Calculated properties

AgAu$_6$Cu$_5$ (Immm) by r2SCAN -> g(E$_F$) 0.29 per eV per atom
Ca$_5$O$_{13}$V$_3$ (P6$_3$/m) by r2SCAN -> V$_{zz}$(V) -2.56 ×10²¹ V/m², EFG asymmetry parameter η at the V site 0.65, absolute value of the nuclear quadrupole coupling constant of vanadium 3.22 MHz, highest ν$_{NQR}$(V) 0.659 MHz
KNbO$_4$Tl$_2$ (Pmn2$_1$) by HSE06 -> theoretical E$_g$ (direct) 2.99 eV, theoretical E$_{gap}$ with SO coupling 2.85 eV, theoretical smallest direct gap including spin–orbit coupling (SOC) 2.94 eV
Ba$_2$IrO$_6$Ta (Fm$\bar{3}$m) by r2SCAN -> nearest-neighbour Ta–O distance 1.99 Å, nearest-neighbour Ir–O distance 2.07 Å, nearest-neighbour Ba–O distance 2.87 Å
Zr2Ni3AgAl2 (P3m1) by r2SCAN -> CIELAB lightness L* 75, colour parameter a* -4, b* 0.00, chroma C* 4
BiO$_3$Sc (R3c) by r2SCAN -> conduction-band density-of-states effective mass 1.4 m_0, effective conduction band density of states (300 K) 4.3e+19 cm^-3, energy distance from the lowest conduction band to the next 0.86 eV, hole effective mass 3.9 m_0, hole density-of-states effective mass 16 m_0, VB effective density of states at 300 K 1.6e+21 cm^-3
AuSc$_3$Si$_3$ (C2/m) by r2SCAN -> average net Bader charge per Sc atom 1.51 e, average net Bader charge per Au atom -1.57 e, average net Bader charge per Si atom -0.99 e
EuKO$_{12}$P$_4$ (P2$_1$/c) by r2SCAN -> single-crystal elastic constant C11 94.2 GPa, single-crystal elastic constant C12 42.4 GPa, single-crystal elastic constant C13 32.9 GPa, single-crystal elastic constant C22 99.5 GPa, single-crystal elastic constant C23 49.6 GPa, single-crystal elastic constant C33 93.6 GPa
Cu$_2$MnZn (Pmn2$_1$) by r2SCAN -> maximum spin moment within an atomic sphere 3.86 μB
Ba$_3$IrLiO$_9$Ru (P6$_3$mc) by r2SCAN -> average volume of lithium atoms by Bader partitioning 3.0 Å^3, average volume of barium atoms by Bader partitioning 22.2 Å^3, average volume of ruthenium atoms by Bader partitioning 9.7 Å^3, average volume of iridium atoms by Bader partitioning 10.4 Å^3, average volume of oxygen atoms by Bader partitioning 13.0 Å^3
AgSeF6 (Fm-3m) by r2SCAN -> cell volume per atom 17.8 Å^3/atom
As$_4$TeY$_5$ (C2/m) by r2SCAN+rVV10 -> single-crystal elastic constant C46 -16.8 GPa
CaMg$_{14}$NiO$_{16}$ (Pmmm) by r2SCAN+U -> formation energy per atom -2.92 eV atom⁻¹
Ba$_3$O$_5$Sn (I4/mcm) by r2SCAN shifted to the HSE06 gap -> direct absorption onset at α = 1 μm⁻¹ 4.03 eV, theoretical absorption threshold measured from the band-gap energy 1.13 eV, direct absorption onset at α = 10 μm⁻¹ 5.38 eV, absorption coefficient at 589 nm from direct transitions 0.00 per μm, ideal solar cell efficiency for a 0.5 μm thick absorber with direct absorption only 1.1 %
GaPt$_3$Sr$_4$ (Pmm2) by r2SCAN -> reflectance trough wavelength 410 nm, reflectance at the local minimum of the reflection spectrum 39 %
Bi$_2$O$_6$TiZn (Amm2) by r2SCAN + SOC -> r2SCAN+SOC band gap 2.90 eV
Pd$_{11}$Zr$_9$ (I4/m) by r2SCAN -> intensity reflection coefficient at 450 nm 41 %, intensity reflection coefficient at 550 nm 44 %, intensity reflection coefficient at 633 nm 50 %, intensity reflection coefficient at 650 nm 51 %
F$_6$LiTcTl (P$\bar{3}$1c) by r2SCAN -> occupation n_6s per Tl atom 1.9, barycentre of the filled part of the Tl 6s band referenced to the valence band edge E$_v$ -2.37 eV, occupation n_6p per Tl atom 0.3, barycentre of the filled part of the Tl 6p band referenced to the valence band edge E$_v$ -4.42 eV, occupation n_4d per Tc atom 4.5, barycentre of the filled part of the Tc 4d band referenced to the valence band edge E$_v$ -3.28 eV
DyNiAl4 (Cmcm, #63) by r2SCAN -> ħω_p (intraband, unscreened) 4.36 eV, lowest of the three principal unscreened plasma energies 2.94 eV, energy of the lowest plasmon mode 15.83 eV, solar absorptance α$_s$ (opaque) 39 %, luminous transmittance of a 10 nm thick film 18 %, width of the hyperbolic region 0.00 eV
SrCuSb2 (P4/nmm) by r2SCAN+rVV10 -> N(E$_F$) with SOC 0.47 per eV per atom
AgNp$_2$O$_9$Rb$_3$ (P$\bar{3}$m1), 237Np Mössbauer spectroscopy by r2SCAN -> δ$_{IS}$ (Np, rel. to NpAl$_2$) -74 mm/s
Br$_5$Cs$_4$In (I4) by HSE06 -> theoretical electronic band gap 4.01 eV
InTe$_8$Ti$_5$ (C2/m) by r2SCAN+rVV10 -> plasma frequency 1.22 eV, Fermi-surface rms average of v$_F$ 2.09 ×10⁵ m/s, electrical resistivity times electron MFP 75.3 ×10⁻¹⁶ Ω m², smallest principal plasma frequency 0.51 eV, largest principal plasma frequency 1.93 eV, ρλ product along the best axis 32.1 ×10⁻¹⁶ Ω m²
BrCl$_3$CuRb$_2$ (Aea2) by HSE06 -> largest magnitude of the magnetisation integrated over one Cu-centred atomic sphere 0.64 μB
Al$_2$PtZr$_2$ (P4/mbm) by r2SCAN -> ρλ product along the least favorable axis 45.4 ×10⁻¹⁶ Ω m²
Au$_3$Cu$_4$ (I4/mmm) by r2SCAN -> ħω_p (intraband, unscreened) 7.99 eV, lowest of the three principal unscreened plasma energies 7.52 eV, plasmonic quality factor −ε$_1$/ε$_2$ at 633 nm 1.5, solar absorptance α$_s$ (opaque) 21 %, luminous transmittance of a 10 nm thick film 41 %, width of the hyperbolic region 0.00 eV
CdAl2I8 (C2/m) by r2SCAN+rVV10 shifted to the HSE06 gap -> refractive index in the long-wavelength limit 2.05, high-frequency relative permittivity 4.19, index of refraction n for 589 nm light 2.13, long-wavelength birefringence 0.071, birefringence (λ = 589 nm) 0.084, ν$_d$ 17
Ag$_2$CsI$_3$ (Pnma) by r2SCAN+rVV10 -> G-modulus 6.0 GPa, Young modulus 15.8 GPa, Poisson's ratio 0.32, density 5.24 g cm⁻³, B 13.5 GPa, universal anisotropy factor A$_U$ 0.99
RaGa2Br8 (C2/m) by r2SCAN+rVV10 -> m*$_h$,b 0.78 m_0, hole mass 7° off [10$\bar{1}$] 4.2 m_0, hole mass 22° off [101] 9.5 m_0
NaSc(CN2)2 (Pbcn) by r2SCAN -> splitting of the top two valence bands 0.00 eV
SSb$_2$Te$_3$Y$_6$ (C2/m) by r2SCAN+rVV10 -> reflectance trough wavelength 630 nm, reflectance at the local minimum of the reflection spectrum 25 %
NiSi$_2$YZn (I$\bar{4}$m2) by r2SCAN -> formation energy per atom -0.68 eV atom⁻¹